Simulation summary

YScCu2Ga2(11-20) (space group #164), 6.4 Å thick layer by HSE06 -> work function 4.15 eV
InGa6Sb7 (space group #1), Cd replacing Ga (site 1 of 3), 1 of 12 replaced by PBEsol -> calculated occupied-unoccupied gap 0.000 eV
YZr3N4 (space group Pm-3m), Hf substituting for Zr, 1 in 12 by HSE06 -> substitution energy 0.13 eV
IrCo(10-10) (space group #164), 4.6 Å thick layer by HSE06 -> net magnetic moment μ 1.25 μ_B/atom
CaPdAu (space group #12), neutral Pd monovacancy, periodic cell with 36 atoms by r²SCAN+D3(BJ) -> density of states within about 0.4 eV of the Fermi energy 0.349 states/eV per atom
Cd3HgS3Se (space group Cm), (010) surface, 10.4 Å film by HSE06 -> ionization energy 6.39 eV
Cu7Zn2(10-10) (space group #189), 12.0 Å thick layer by r²SCAN -> density of states within about 0.2 eV of the Fermi energy 0.345 states/eV per atom
ordered Sc0.75Al0.25N (space group #215) by optB86b-vdW -> Debye characteristic temperature from elastic data 536.3 K
InGa3TeSe3 (space group P3m1), Sb substituting for Se (site 2 of 3), 1 in 12 by BEEF-vdW (remark: doubtful: the moment doesn't fit the electron count, so bands are partly filled on this k-mesh) -> total magnetization of the cell 0.556 μ_B, maximum atom-resolved spin moment 0.055 μ_B
TaNbW6S12Se4 (space group #44) by r²SCAN+D3(BJ) -> mean separation ⟨d⟩ between tantalum and its 6 closest neighbors 2.546 angstrom
1T-TaTe2 (space group #164), ultrathin sheet, 1 ML by rVV10 -> cleaving energy 0.48 J/m²
Y2Ir3Ga (space group #194), neutral Y antisite on the Ir site, periodic cell with 36 atoms by r²SCAN -> average outward displacement of the defect's nearest neighbors 0.103 angstrom, largest host-atom relaxation distance 0.188 angstrom
MnCo2(001) (space group #63), 9.7 Å thick layer by PBEsol (remark: doubtful) -> density of states within about 0.2 eV of the Fermi energy 1.414 states/eV per atom, spin polarization near the Fermi level -2.53 %, maximum atom-resolved spin moment 1.753 μ_B
ordered CdSe0.75Te0.25 (space group #6) by LDA -> calculated occupied-unoccupied gap 0.107 eV
Ca8Sb5Te (space group #82), Sn replacing Sb (site 1 of 2), 1 of 10 replaced by HSE06 -> substitution energy 1.58 eV
Sc2PbZrO6 (space group Pmn21), neutral Pb vacancy, 40-atom cell, from the pure elements by SevenNet-l3i5 (machine-learned potential) -> E_f 2.19 eV
Ba2VO4 (space group I4/mmm), (001) surface, 13.3 Å film by r²SCAN -> E_vac − E_CBM 0.79 eV
K5LiSb2 (space group R-3m) by HSE06 -> calculated maximum gap around the Fermi energy 1.157 eV, calculated occupied-unoccupied gap 1.157 eV
Co13Ni3 (space group #38), neutral Co antisite on the Ni site (next to 9 Co and 3 Ni), 32-atom supercell, Ni-rich conditions by PET-OMat-S (machine-learned potential) -> E_f 0.01 eV
LaPt2Au2 (space group #71) by PET-MAD-S 1.6 (machine-learned potential) (remark: doubtful: it relaxed to a cell whose proportions differ from the given one's by over 8%) -> cell volume per atom 20.4 Å3/atom
CrNi5 (space group #123) by PBEsol -> lowest ω_opt(Γ) (< 0 if imaginary) 115.4 cm^-1
Bi2PoSe2 (space group #160), ultrathin sheet, 1 ML by TASK -> electron effective mass 0.12 m0
Ba2In (space group #62) by r²SCAN -> formation energy per atom -0.43 eV/atom
Nb3V2CN4 (space group #156), Bi replacing Nb (site 1 of 3), 1 of 12 replaced by N12 (remark: doubtful: it includes the strain energy of another functional's geometry) -> substitution energy 7.02 eV
GaAl2P3(110) (space group #20), 15.5 Å thick layer by PBEsol -> ionization energy 5.56 eV
TlPdF3 (space group #221), Hg replacing Tl, 1 of 8 replaced by rev-vdW-DF2 -> density of states within about 0.4 eV of the Fermi energy 0.315 states/eV per atom
FrCdP(100) (space group #129), 6.7 Å thick layer by mBEEF (remark: doubtful: it includes the strain energy of another functional's geometry) -> γ_surf 0.34 J/m²
Ba3Sn2 (space group P43212) by HSE06 -> calculated VBM–CBM gap 0.82 eV
K2PbHgCl6 (space group R3) by HSE06 -> calculated maximum gap around the Fermi energy 2.809 eV, calculated occupied-unoccupied gap 2.809 eV
Hf3TiBi2P2 (space group #156) by LDA -> density of states within about 0.4 eV of the Fermi energy 0.374 states/eV per atom
Ti6Ni3AgAl2 (space group #107) by HSE06 -> density of states within about 0.4 eV of the Fermi energy 0.769 states/eV per atom
BaCa2Br6(11-20) (space group #162), 3.7 Å thick layer by HSE06 -> E_vac − E_CBM 2.30 eV